Simulation summary

| Formula | Space group | Theory | Result |
|---|---|---|---|
| Mn2AlSn3Si3 | I4mm, #107 | r2SCAN | cell volume per atom 17.7 Å^3/atom |
| IrI2Br2 | P-1, #2 | r2SCAN+rVV10 | cell volume per atom 32.6 Å^3/atom |
| ZrRuO4 | P21212 | r2SCAN | bulk modulus B0 223 GPa |
| V2P | Pnnm | r2SCAN | formation enthalpy -0.85 eV per atom |